Computed values

Formula; System; Method; Remark; Result
Al(OH)Cl₂ + H₂O → Al(OH)₂Cl + HCl (gas-phase protonolysis); -; r²SCAN-D4//ωB97X-D3(BJ); -; ΔH_r(T = 298 K) 17.7 kJ mol⁻¹
vapor-phase conversion of Nb(CH₃)₃Cl₂ and CH₃ into Nb(CH₂)(CH₃)₂Cl₂ and CH₄ by an abstraction mechanism; -; PW6B95-D3(BJ)//ωB97X-D3(BJ); "the same calculation in ωB97M-V missed its lab check on transition metals' reaction enthalpies; a species has a lower, rearranged form"; ΔH_r(T = 298 K) -39.6 kJ mol⁻¹
the gas-phase silylation ZrF4 + SiHCl3 → Zr(SiCl3)F3 + HF; -; ωB97M-V//ωB97X-D3(BJ); "not checked against measurements; an atom bridges the metal and another atom in the product"; "ΔH_r(T = 298 K) 217.7 kJ mol⁻¹; Gibbs free energy of reaction at 100 °C and 1 bar 218.6 kJ mol⁻¹; Gibbs free energy of reaction at 200 °C and 1 bar 219.7 kJ mol⁻¹; Gibbs free energy of reaction at 300 °C and 1 bar 220.9 kJ mol⁻¹; Gibbs free energy of reaction at 400 °C and 1 bar 222.0 kJ mol⁻¹"
the gas-phase protolysis Nb(CH3)3Cl2 + CH3OH → Nb(CH3O)(CH3)2Cl2 + CH4; -; r²SCAN-D4//ωB97X-D3(BJ); the same calculation in ωB97M-V missed its lab check on transition metals' reaction enthalpies; ΔH_r(T = 298 K) -179.4 kJ mol⁻¹
GeCl₂(OH)₂ + H₂O → GeCl(OH)₃ + HCl (gas-phase protonolysis); -; PW6B95-D3(BJ)//ωB97X-D3(BJ); -; ΔH_r(T = 298 K) 27.1 kJ mol⁻¹
formation of PtH(CH₃)(PF₃)₃ from Pt(PF₃)₃ and CH₄ by gas-phase oxidative addition; -; ωB97M-V//ωB97X-D3(BJ); "this method missed its lab check on transition metals' reaction enthalpies; the path may end in a higher isomer of the product"; "ΔH_r(T = 298 K) 70.2 kJ mol⁻¹; Gibbs free energy of reaction at 100 °C and 1 bar 123.3 kJ mol⁻¹; Gibbs free energy of reaction at 200 °C and 1 bar 137.4 kJ mol⁻¹; Gibbs free energy of reaction at 300 °C and 1 bar 151.3 kJ mol⁻¹; Gibbs free energy of reaction at 400 °C and 1 bar 164.8 kJ mol⁻¹"
MoI₄ + HCOOH → Mo(HCOO)I₃ + HI (gas-phase protonolysis); -; PBE0-D3(BJ)//ωB97X-D3(BJ); the same calculation in ωB97M-V missed its lab check on transition metals' reaction enthalpies; ΔH_r(T = 298 K) 40.8 kJ mol⁻¹
formation of RhHCl₂(CO)₃ from RhH(CO)₃ and Cl₂ by gas-phase oxidative addition; -; PBE0-D3(BJ)//ωB97X-D3(BJ); "the same calculation in ωB97M-V missed its lab check on transition metals' reaction enthalpies; the path may end in a higher isomer of the product"; ΔH_r(T = 298 K) -198.4 kJ mol⁻¹
Si(OCH₃)₂(OH)₂ + H₂O → Si(OCH₃)(OH)₃ + CH₃OH (gas-phase protonolysis); -; ωB97M-V//ωB97X-D3(BJ); -; "ΔH_r(T = 298 K) 3.5 kJ mol⁻¹; Gibbs free energy of reaction at 100 °C and 1 bar -2.1 kJ mol⁻¹; Gibbs free energy of reaction at 200 °C and 1 bar -4.2 kJ mol⁻¹; Gibbs free energy of reaction at 300 °C and 1 bar -6.3 kJ mol⁻¹; Gibbs free energy of reaction at 400 °C and 1 bar -8.6 kJ mol⁻¹"
the gas-phase ligand exchange HfF4 + SiCl(CH3)3 → HfClF3 + SiF(CH3)3; -; PBE0-D3(BJ)//ωB97X-D3(BJ); not checked against measurements; ΔH_r(T = 298 K) -15.0 kJ mol⁻¹
Nb(CH₃O)₂Cl₃ + CH₃OH → Nb(CH₃O)₃Cl₂ + HCl (gas-phase protonolysis); -; PW6B95-D3(BJ)//ωB97X-D3(BJ); the same calculation in ωB97M-V missed its lab check on transition metals' reaction enthalpies; ΔH_r(T = 298 K) -2.4 kJ mol⁻¹
the gas-phase reaction Mo(MeCp)(CO)(NO) + Si(OH)3(Si(OH)3) → Mo(Si(OH)3)2(MeCp)(CO)(NO); "second reactant: a molecular model of an oxygen vacancy, which is an Si-Si bond; surface modeled: silica"; ωB97M-V//ωB97X-D3(BJ); not checked against measurements; "ΔH_r(T = 298 K) -209.5 kJ mol⁻¹; Gibbs free energy of reaction at 100 °C and 1 bar -121.9 kJ mol⁻¹; Gibbs free energy of reaction at 200 °C and 1 bar -98.4 kJ mol⁻¹; Gibbs free energy of reaction at 300 °C and 1 bar -75.0 kJ mol⁻¹; Gibbs free energy of reaction at 400 °C and 1 bar -51.7 kJ mol⁻¹"